When the (110) surface of Cs2NaCrF6 [Fm-3m] (12.2 Å film) is calculated with HSE06, the magnetic moment is 0.30 μB per atom.